{"compound": "GaMn₂C MAX phase", "method": "r2SCAN", "plasma frequency [eV]": 2.61, "rms Fermi velocity [×10⁵ m/s]": 2.71, "resistivity times mean free path [×10⁻¹⁶ Ω m²]": 22.9, "lowest plasma frequency [eV]": 2.07, "highest plasma frequency [eV]": 2.85, "resistivity times mean free path along best axis [×10⁻¹⁶ Ω m²]": 21.8}
{"compound": "MnN₂F₄", "space_group": "C2/m, No. 12", "method": "r2SCAN+U+rVV10", "electron effective mass [m_e]": 16.00}
{"compound": "URb₂Si₄O₁₂", "space_group": "P1̄, No. 2", "method": "r2SCAN", "mean Bader basin volume (Rb) [Å³]": 27.6, "mean Bader basin volume (U) [Å³]": 14.7, "mean Bader basin volume (Si) [Å³]": 2.8, "mean Bader basin volume (O) [Å³]": 17.9}
{"compound": "Sn5Te7", "space_group": "C2/m", "method": "r2SCAN+rVV10", "formation energy [eV/atom]": -0.20}
{"compound": "Gd3WB7", "space_group": "Cmcm", "method": "r2SCAN", "formation energy [eV/atom]": -0.56}
{"compound": "LiYb2Fe2N3", "space_group": "C2/c", "method": "r2SCAN", "resistivity times mean free path along worst axis [×10⁻¹⁶ Ω m²]": 296}
{"compound": "Tm₁₀Mn₁₃C₁₈ (thulium manganese carbide)", "space_group": "I4̄3m, No. 217", "method": "r2SCAN", "mean Bader charge (Tm) [e]": 1.82, "mean Bader charge (Mn) [e]": 0.58, "mean Bader charge (C) [e]": -1.43}
{"compound": "Ca-Au-In-Al compound CaAuInAl", "space_group": "C2/m, No. 12", "method": "r2SCAN", "volume [Å³/atom]": 21.7}
{"compound": "TaNb₂B₄ (tantalum niobium boride)", "space_group": "Immm, No. 71", "method": "r2SCAN", "plasma frequency [eV]": 5.78, "rms Fermi velocity [×10⁵ m/s]": 7.07, "resistivity times mean free path [×10⁻¹⁶ Ω m²]": 10.9, "lowest plasma frequency [eV]": 5.38, "highest plasma frequency [eV]": 6.34, "resistivity times mean free path along best axis [×10⁻¹⁶ Ω m²]": 9.05}
{"compound": "Y-Sc-Au-Al compound YScAu₄Al₂", "space_group": "R3̄m, No. 166", "method": "r2SCAN", "colour CIELAB (L*)": 81, "colour CIELAB (a*)": 0.00, "colour CIELAB (b*)": 7, "colour CIELAB (C*)": 7}
{"compound": "La₂ZrPd₃Ge₄ (lanthanum zirconium palladium germanide)", "space_group": "P4̄m2, No. 115", "method": "r2SCAN", "bulk modulus [GPa]": 109}
{"compound": "NbLiTe₃O₁₂", "space_group": "P2, No. 3", "method": "r2SCAN", "electron density of states mass [m_e]": 0.60, "effective density of conduction states at 300 K [per cm³]": 1.2e+19, "distance to the next conduction band [eV]": 1.04, "hole mass [m_e]": 3.2, "hole density of states mass [m_e]": 3.0, "effective density of valence states at 300 K [per cm³]": 1.3e+20}
{"compound": "Sr-Pd-Zn compound Sr₂PdZn₃", "space_group": "Fmmm, No. 69", "method": "r2SCAN", "width of hyperbolic range [eV]": 0.00, "mean interband ε2 from 800 to 2500 nm": 29}
{"compound": "Hf2Co3Ni", "space_group": "R-3m", "method": "r2SCAN", "mean Bader charge (Hf) [e]": 1.42, "mean Bader charge (Co) [e]": -0.66, "mean Bader charge (Ni) [e]": -0.87}
{"compound": "C₂₀H₁₄N₄", "space_group": "P1̄, No. 2", "method": "r2SCAN+rVV10", "formation energy [eV/atom]": 0.05}
{"compound": "V-Mo compound V₁₁Mo", "space_group": "Immm, No. 71", "method": "r2SCAN", "magnetic moment [μB/atom]": 0.09}